{"compound": "SrHgO2", "system": "(11-20) film, about 12 Å thick, with Cd for the outermost Hg", "method": "PBEsol+D3(BJ)", "EA [eV]": 2.4}
{"compound": "HfCu2Tl2S4(010)", "space_group": "C2/m", "system": "7.4 Å film", "method": "N12", "EA [eV]": 3.2}
{"compound": "ordered BiSbSe1.5Te1.5", "space_group": "P2/m", "system": "freestanding sheet, 2 layers", "method": "r2SCAN+D3(BJ)", "EA [eV]": 4.8}
{"compound": "SnHf2Se6", "space_group": "P-31m", "system": "freestanding sheet, 4 layers", "method": "r2SCAN+D3(BJ)", "EA [eV]": 5.7}
{"compound": "InRbP(010)", "space_group": "C2/m", "system": "10.4 Å film", "method": "r2SCAN+rVV10+SOC", "EA [eV]": 2.2}
{"compound": "Cu2O(101)", "space_group": "P4_32_12", "system": "7.0 Å film", "method": "r²SCAN", "remark": "doubtful: the cells may differ in a second way, such as a distortion that only some of them made, so their differences needn't come from the stated change", "EA [eV]": 4.4, "measured": "Cu2O (cuprite, Pn-3m): electron affinity = 3.1 eV (300 K, approximate)"}
{"compound": "LaTeSe2O", "space_group": "P4/nmm", "system": "(101) surface, 7.9 Å film", "method": "HSE", "EA [eV]": 4.0}
{"compound": "B5As3Sb2(100)", "space_group": "C2", "system": "11.7 Å film", "method": "LDA", "EA [eV]": 5.2}
{"compound": "WZnN2(11-20)", "space_group": "P6_3/mmc", "system": "4.3 Å film", "method": "LDA", "EA [eV]": 4.4}
{"compound": "CuMnBiSe3", "space_group": "P21/m", "system": "(010) surface, 7.9 Å film", "method": "GGA-PBEsol", "remark": "not the ground state", "EA [eV]": 4.6}
{"compound": "CsHSe(11-20)", "space_group": "R3m", "system": "11.2 Å film", "method": "HLE17", "EA [eV]": 1.6}
{"compound": "CuAsSe2", "system": "(100) slab, about 8 Å thick (on the ordered crystal's own axes)", "method": "GGA-PBEsol", "EA [eV]": 4.5}
{"compound": "Hg2CdTe3(100)", "space_group": "I-4m2", "system": "9.2 Å film", "method": "HLE17", "EA [eV]": 5.2}
{"compound": "KLaS2", "space_group": "R-3m", "system": "(11-20) surface, 4.2 Å film", "method": "HSE", "EA [eV]": 1.6}
{"compound": "MnScCsBr6(11-20)", "space_group": "P312", "system": "10.2 Å film", "method": "r²SCAN", "EA [eV]": 3.6}
{"compound": "CoTeO3(001)", "space_group": "Pnma", "system": "10.5 Å film", "method": "r2SCAN+rVV10", "remark": "not the ground state", "EA [eV]": 3.7}
{"compound": "ordered PbSe0.4Te0.6(100)", "space_group": "Immm", "system": "8.9 Å film", "method": "GGA-PBEsol", "remark": "doubtful: the cells may differ in a second way, such as a distortion that only some of them made, so their differences needn't come from the stated change", "EA [eV]": 3.9}
{"compound": "Pb2MgSSe2(100)", "space_group": "Imm2", "system": "8.1 Å film", "method": "r2SCAN+SOC", "EA [eV]": 3.5}
{"compound": "CdCaCs2I6(10-10)", "space_group": "P-3m1", "system": "7.1 Å film", "method": "r²SCAN", "EA [eV]": 2.6}
{"compound": "AgInS2", "space_group": "Pmn21", "system": "(100) surface, 6.2 Å film", "method": "r2SCAN+D4", "EA [eV]": 4.3}
{"compound": "CoI3", "space_group": "C2/m", "system": "sheet, 3 layers", "method": "HSE", "EA [eV]": 4.3}
{"compound": "orthorhombic PbCaO3(001)", "system": "11.3 Å film", "method": "HSE", "EA [eV]": 5.1}
{"compound": "LiI(110)", "space_group": "Fm-3m", "system": "4.2 Å film", "method": "r²SCAN", "EA [eV]": 1.8, "measured": "LiI (Fm-3m): electron affinity = 1.4 eV"}
{"compound": "ordered Sn0.5Ge0.5Se2", "space_group": "P2_1/m", "system": "freestanding sheet, 2 layers", "method": "r2SCAN+D3(BJ)", "EA [eV]": 5.6}